Simulation summary

[optB88-vdW//rev-vdW-DF2] reaction Ir(acac)(CO)2* + O* → Ir(CO)2* + CH3C(O)2CHC(CH3)O* on Ir(111) precovered with 5.0 O per nm², 1.61 nm² cell, acac: acetylacetonate (remark: the same calculation in rev-vdW-DF2 missed its lab check on clean surfaces' barriers; the barrier may be too high, as the path starts above the reactants' lowest state; only an estimate, as no saddle converged): ETS − EIS, with the reactants adsorbed separately as the initial state = 1.89 eV
[PBEsol] fully passivated Si(100)-2×1 with one NH2 on each dimer atom along one side of the row and one H on each along the other, band of the wag of NH2 bonded to Si (3 modes per cell) at the reacting site before the step N-H* + SiMe3(NMe2) → N-SiMe3* + HNMe2, lateral cell size 1.2 nm²: ω_harm (intensity-weighted mean) = 523 1/cm
[ωB97M-V//r²SCAN+rVV10] α-cristobalite SiO2(101) with 4.9 single silanols per nm², reaction O-Mn(C5H5)* + N2H4 → O-Mn(NHNH2)* + CpH (co-reactant's ligand exchange; following O-H* + MnCp2 → O-Mn(C5H5)* + CpH; the grafted Mn is bonded to one O and one OH of the surface), 1.63 nm² cell (remark: not checked against measurements; the reference surface isn't in its lowest form): reactant adsorption energy (negative if bound) = -1.07 eV, E(separated products, best site found) − E(separated reactants) = 1.07 eV
[HSE06 on r²SCAN geometries] extra Sc atom in amorphous fluorosilicate glass (SiOF) with 7% F, averaged over the lowest-energy site in each cell (remark: not checked against measurements; the glass is a bond-switching model): trap level Et − Ev (2+/3+) = 2.16 eV, trap level Et − Ev (+/2+) = 3.21 eV, trap level Et − Ev (0/+) = 5.82 eV
[HSE06+D3(BJ)] an O vacancy near the interface of amorphous HfO2 on monolayer WSe2, 5.2 Å into the amorphous HfO2 from interface 1, at a site bonded to 4 Hf (remark: one site in one model; a nearby site is lower; a lower state of another sort isn't counted; a lower structure may be missing; this method missed its lab check; includes rebonding): mass-weighted distortion ΔQ (+2/0) = 18.0 amu^½ Å
[optB88-vdW//rev-vdW-DF2] Zr(MeCp) adsorbed on Al-terminated D023-ZrAl3(110) (remark: the same calculation in rev-vdW-DF2 missed its lab check): reaction energy of formation from solid zirconium, gaseous CH4 and gaseous H2 = 3.84 eV
[HSE06] β-Si3N4, Mg–C complex (MgSi–CN), charge 0, spin 1/2, on the N site with 3 Si at a mean 1.73 Å, about C1 symmetry, nucleus: N with 3 Si at 1.73 to 1.74 Å, 2.75 Å from the atom with the most spin: Np↑ − Np↓ in the atom's PAW sphere = 0.036 electrons
[r²SCAN on r²SCAN+rVV10 geometries] a-GeSe, reaction Ge-Se + H2O → Ge-OH + H-Se of one molecule with one Ge-Se bond, at one 2.47 Å bond picked as typical, with the attacked Ge bonded to 2 Se and 2 Ge, and the leaving Se to 3 Ge at angles of 111° and 116° to the bond (remark: barely checked against measurements; a learned potential made the glass; probably about 0.2 eV too low, to judge by coupled cluster on molecules): energy of the activated complex relative to the free gas and the bare glass = 1.70 eV, activation energy Ea from the lowest-energy pre-reaction state at the bond = 1.69 eV